Simulation summary

Within PBEsol ΔSCF on r2SCAN+rVV10 geometries, a surface Ti atom (bonded to H and 5 N; 0.1 Å below the adsorbate-free surface's top heavy atom) beside intact adsorbed AlHMe2 on bare TiN(100) surface (surface concentration Γ = 0.86 nm⁻²) (remark: its lab check passed, but had no case like this) is found to have a Ti 2p3/2 CLS relative to the substrate component of -0.03 eV.
A C atom (in a molecule with no bond to the surface; bonded to H, 2 C and Ru; one of 10 alike) of intact adsorbed RuCp2 on amorphous InGaZnO4 with 6.9 OH per nm² (coverage 0.86 per nm²) was studied in r2SCAN+rVV10 (remark: one small patch, and a learned potential made the glass; the surface is metastable, as it has a lower form), where its internuclear distance of the carbon-hydrogen bond equals 1.08 Å, its C–C bond length equals 1.43 Å, its internuclear distance of the carbon-ruthenium bond equals 2.18 Å and its vertical distance above the highest heavy atom of the adsorbate-free surface equals 3.2 Å.
Within RPBE//rev-vdW-DF2, the reaction (CH3)3CNH2* → (CH3)3CNH* + H* on Mo(110) precovered with 10.7 NH per nm² (1.12 nm² cell) (remark: the reactant is unbound in this method, so this means little) is found to have a barrier height from the adsorbed reactant to the transition state of 1.35 eV.
The band of the bend of OH bonded to Si (2 modes per cell) at the reacting site after the step O-MoCl4* + SiH4 → O-MoHCl3* + SiH3Cl (earlier: MoCl5 binds at O-H and loses Cl as HCl) on hydroxylated α-cristobalite SiO2(101) (single silanols, 4.9 OH/nm²) (1.6 nm² per periodic cell) was studied in rev-vdW-DF2 (remark: such values missed their lab check in r2SCAN+rVV10; the product may have lower forms), where its mean harmonic wavenumber weighted by IR intensity equals 854 cm⁻¹.
the gas-phase reaction Co(tmeda)Cl2 + SiH(CH3)3 → CoH(tmeda)Cl + SiCl(CH3)3 (tmeda: tetramethylethylenediamine) was studied in PBE0-D3(BJ)//ωB97X-D3(BJ) (remark: not checked against measurements), where its ΔH‡ for the quartet channel at T = 298 K referenced to the isolated reactants equals 93.5 kJ/mol.
Within r2SCAN on HSE06 geometries, a defect pair of a F atom occupying an O lattice site and a S atom occupying an O lattice site in m-hafnium oxide (charge 0, spin 1/2, on the O site with 3 Hf at a mean 2.08 Å and the O site with 3 Hf at a mean 2.08 Å, about C1 symmetry, nucleus: F with 3 Hf at 2.14 to 2.30 Å, part of the defect, 2.3 Å from the atom with the most spin) (remark: this charge is never the stable one; in a test radical the isotropic part was over 25% off the all-electron value) is found to have a Fermi contact hyperfine constant for ¹⁹F of 82.5 MHz and a ¹⁹F axial hyperfine parameter (A∥ − a_iso)/2 of 14.4 MHz.
Within r2SCAN, the (211) surface of SrO (Fm-3m) (15.8 Å slab, relaxed in the 1×1 cell, cut between atomic planes 1.05 Å apart, with Sr and O outermost on both sides, for the O atom 0.67 Å below the outermost atom) (remark: may depend on the slab's thickness) is found to have an atomic displacement along the outward surface normal from the bulk-truncated position of -0.21 Å, an in-plane displacement from the bulk position of 0.04 Å, a Bader effective charge Q of -1.50 e and a minimum O-Sr distance of 2.247 Å.
the Ni adatom adsorbed above the outer Se atomic plane of free-standing monolayer Janus 2H-WSSe was studied in r2SCAN+rVV10 (remark: not checked against measurements), where its uncharged-defect formation energy (μ_Ni from bulk fcc Ni) equals 2.36 eV.
Within RPBE//rev-vdW-DF2, SiH4 adsorbed on Si-terminated CoSi2(111) precovered with 0.7 iPr-dad per nm² (1.49 nm² cell, iPr-dad: 1,4-diisopropyl-1,4-diazabutadiene) (remark: the same calculation in rev-vdW-DF2 missed its lab check on clean surfaces; the clean surface's cell may differ in width) is found to have a coverage-induced change in adsorption energy from the clean surface (positive if weaker) of 0.01 eV.
Within a mean-field microkinetic model on RPBE//rev-vdW-DF2 (worse than guessing on published processes), thermal ALD of Ni2Al3 on Al-terminated Ni2Al3(10-11) from Ni(tmeda)Cl2, then AlI3, then H2 (doses: 10 Pa for 2 s then 100 Pa for 10 s then 100 Pa for 10 s, with 5 s purges, tmeda: tetramethylethylenediamine) (remark: this model missed its lab check; the precursor already loosens a ligand as it lands; the model has no sink for the precursor's carbon, so any that stays limits growth; the precursor may be bound too weakly, as this method favours another spin; self-limited growth, off the film's composition) is found to have a net Al GPC at 400 °C of 0.055 atoms/nm² and a net Ni GPC at 400 °C of 0.15 atoms/nm².
An Er atom occupying a Si lattice site in zircon (ZrSiO4) was studied in r2SCAN with HSE06 band edges + a polaron self-interaction correction (remark: such peaks were too low in GaN; this method missed its lab check on levels), where its luminescence band maximum for radiative capture of an electron by the defect with charge 0 equals 3.04 eV.
Within r2SCAN, an O atom (bonded to 3 Ga; 3.12 Å from the defect) at interstitial H (charge -1; as H on metal; nearest metals Ga at 1.6 Å, Ga at 2.2 Å, Ga at 2.6 Å, In at 2.8 Å and Ga at 3.1 Å) in amorphous In-Ga oxide (In:Ga = 1:2) (remark: such values missed their lab check; a learned potential made the glass; usually not the lowest form at this charge) is found to have a ¹⁷O QCC (C_Q) of 5.38 MHz and an EFG tensor asymmetry of 0.48.
Within DD-r2SCAN, a defect pair of an In atom occupying a Ga lattice site and interstitial H in hexagonal gallium nitride (lowest-energy configuration for each charge state) (remark: not checked against measurements) is found to have a lowest of the three principal elastic dipole components, charge -1, Fermi level pinned to the VBM (positive = lattice dilation) of 12.0 eV, an intermediate principal value of the force dipole tensor (elastic dipole, positive for dilation of the crystal) in the -1 charge state, EF at the valence band top of 12.9 eV and a highest principal component of the elastic dipole tensor, P_max (charge state -1, Fermi level at the valence band maximum, positive for expansion of the host) of 18.3 eV.
Within r2SCAN ΔSCF on r2SCAN+rVV10 geometries, a Si atom (bonded to 2 C and 2 Cl) of intact adsorbed SiMe2Cl2 on Ir(111) with one fcc-bound O atom per four top-layer Ir atoms (2×2 periodicity) (surface concentration Γ = 0.98 nm⁻²) (remark: its lab check passed, but had no case like this; at best metastable, as a reacted form is lower) is found to have a binding energy of the Si 2p3/2 photoemission line (zero at the Fermi level, calibrated using one measured line) of 101.67 eV.
Within r2SCAN, a K atom occupying a Ca lattice site in α-calcium fluoride is found to have an unpaired-electron count n_unp at a net charge of 0 of 1 and an unpaired-electron count n_unp at a net charge of -1 of 0.0.
Within PBEsol ΔSCF on r2SCAN+rVV10 geometries, a surface Ta atom (bonded to 5 N, and to N of the adsorbate; 0.6 Å below the adsorbate-free surface's top heavy atom) beside intact adsorbed pyrrole on clean c-TaN(100) with a distorted structure (surface concentration Γ = 0.65 nm⁻²) (remark: its lab check passed, but had no case like this; the thin slab distorts; the surface is metastable, as it has a lower form; the slab is probably too thin, so it may be 0.4 eV off; its calibration, in a metal, may not carry over) is found to have a binding energy of the Ta 4f7/2 photoemission line (zero at the Fermi level, calibrated using one measured line) of 23.69 eV.
Within ωB97M-V//ωB97X-D3(BJ), the abstraction reaction AlF3 + GeH3 → AlF2 + GeH3F in the gas phase is found to have a κ_Eckart (highest TS, 100 °C) of 1, a κ_Eckart (highest TS, 200 °C) of 1, a κ_Eckart (highest TS, 300 °C) of 1 and a κ_Eckart (highest TS, 400 °C) of 1.
Within harmonic transition-state theory on RPBE//rev-vdW-DF2, Cl loss from adsorbed RhCl(CO)2 to give Rh(CO)2* and Cl* on the Al/Rh termination of RhAl(110) in the presence of preadsorbed Rh (15.8 atoms nm⁻²) (slab cell with a surface area of 1.01 nm²) (remark: the surface itself rearranges; may be too fast, as any rise to the separated fragments isn't counted) is found to have a log10(kf/s⁻¹) at 200 °C of 9.6, a log10(kf/s⁻¹) at 300 °C of 10.1 and a log10(kf/s⁻¹) at 400 °C of 10.4.
Pt on As's site in As2Se3 (C2/m) (on the 4i site with 6 Se neighbours at a mean 2.68 Å) was studied in HSE06 (remark: this charge state isn't settled), where its nearest-neighbour Pt–Se distance, charge state +1 equals 2.47 Å, its Pt dopant offset from the lattice site at q = +1 equals 0.18 Å, its nearest-neighbour Pt–Se distance, charge state -3 equals 2.39 Å and its Pt dopant offset from the lattice site at q = -3 equals 1.38 Å.
Within HSE06-D3(BJ)//r2SCAN+rVV10 with a CCSD(T) cluster correction, the etch step (*N)2(*NH)SiF + HCl(g) → (*N)2SiClF···*NH2 (HCl adding across the Si-N back bond (to *NH)) on β-Si3N4(0001) slab capped with 6.0 OH/nm² and 6.0 NH/nm² (A_cell = 1.50 nm²) (remark: r2SCAN+rVV10 missed its lab check on barriers; the surface is metastable, as it has a lower form) is found to have an activation barrier relative to the adsorbed reactants of 1.36 eV.
Within r2SCAN + transition-state theory with a kT/h prefactor, a near-interface O vacancy in the nitrided SiO2/4H-SiC system on the polar (0001) and (000-1) faces (5.6 Å into the amorphous SiO2 from interface 1, the Si face, (0001), of 4H-SiC against nitrided SiO2, total charge 0, reaction: Si-Si + HF → Si-F + H-Si) (remark: one path at one site in one model; may include a change elsewhere in the stack; more than one step, with one saddle converged; not checked against measurements) is found to have a log10 kr (s⁻¹, ZPE-corrected, T = 125 °C) of -37.7 and a log10 kr (s⁻¹, ZPE-corrected, T = 400 °C) of -16.8.
Within PBE0-D3(BJ) on r2SCAN+rVV10 geometries, the reaction Si-Si + NH3 → Si-NH2 + H-Si of one molecule with one Si-Si bond in amorphous SiO_x network with stoichiometry x = 1.75 (represented by Si40O70) (one 2.3 Å bond taken for a low-energy product, attacked Si (3 O and 1 Si neighbours) and leaving Si (3 O and 1 Si neighbours at 110°, 110° and 111° to the bond)) (remark: not checked against measurements; the glass is a bond-switching model) is found to have a ΔE(free molecule + empty glass → pre-reaction complex) of -0.09 eV.
Within TASK on r2SCAN geometries, AlAs (F-43m) with Cd on 3.12% of the Al sites (6.8×10²⁰ cm⁻³) (periodic array of neutral dopants, at the undoped r2SCAN lattice, no spin-orbit coupling) (remark: the same calculation in HSE06 missed its lab check; the mass is rough, as the band is strongly mixed) is found to have a hole optical effective mass of 0.582 m_0 and an unscreened free-carrier plasma energy of 1.27 eV.
A Ga atom (bonded to 4 O; to 5 O without the defect; 3.31 Å from the defect) at an O vacancy with two H 3.9 and 4.1 Å away (charge 0; as two H on metals; the missing O was bonded to 3 Ga; the metals nearest to the vacant site are Ga at 2.1 Å, Ga at 2.1 Å, Ga at 2.8 Å, Ga at 2.9 Å and Ga at 2.9 Å) in amorphous In-Ga oxide (In:Ga = 1:5) was studied in HSE06 on r2SCAN geometries (remark: such values missed their lab check; a learned potential made the glass; includes a lasting rearrangement of the glass), where its ⁷¹Ga quadrupole coupling constant (C_Q) equals 20.0 MHz.